formula & theory & remark & result \\
\hline
dissociation of BHN(C(CH$_{3}$)(NCH$_{3}$))(CH$_{3}$)* into BN(C(CH$_{3}$)(NCH$_{3}$))(CH$_{3}$)* and H* on Ir(111) & harmonic transition-state theory on optB88-vdW//rev-vdW-DF2 & the same calculation in rev-vdW-DF2 missed its lab check on barriers & log10 of the forward rate constant in s⁻¹ (200 °C) 13.0; log10 of the forward rate constant in s⁻¹ (300 °C) 13.1; log10 of the forward rate constant in s⁻¹ (400 °C) 13.1; log10 of the backward rate constant in s⁻¹ (300 °C, per site at unit coverages) 5.8 \\
H-transfer step from adsorbed HN(CH$_{3}$)$_{2}$ to the Mo(110) surface, HN(CH$_{3}$)$_{2}$* → CH$_{3}$NHCH$_{2}$* + H* & harmonic transition-state theory on rev-vdW-DF2 & this method missed its lab check on barriers & log10 of the forward rate constant in s⁻¹ (200 °C) 7.4; log10 of the forward rate constant in s⁻¹ (300 °C) 8.3; log10 of the forward rate constant in s⁻¹ (400 °C) 8.9; log10 of the backward rate constant in s⁻¹ (300 °C, per site at unit coverages) 1.7; log10 of the reaction probability per collision from the gas (300 °C) 0.0 \\
the reaction CH2C(O)CHCC* → CCCHCO* + CH2* on Ru(10-11) & harmonic transition-state theory on rev-vdW-DF2 & this method missed its lab check on barriers & log10 of the forward rate constant in s⁻¹ (200 °C) 3.8; log10 of the forward rate constant in s⁻¹ (300 °C) 5.5; log10 of the forward rate constant in s⁻¹ (400 °C) 6.7; log10 of the backward rate constant in s⁻¹ (300 °C, per site at unit coverages) 4.9 \\
the reaction RhF6* + Al* → RhF5* + AlF* on Rh(111) & harmonic transition-state theory on optB88-vdW//rev-vdW-DF2 & the same calculation in rev-vdW-DF2 missed its lab check on barriers; the barrier may be too low, as DFT didn't follow the whole path; a lower minimum lies just before the saddle & log10 of the forward rate constant in s⁻¹ (200 °C, per site at unit coverages) 11.4; log10 of the forward rate constant in s⁻¹ (300 °C, per site at unit coverages) 11.7; log10 of the forward rate constant in s⁻¹ (400 °C, per site at unit coverages) 11.8 \\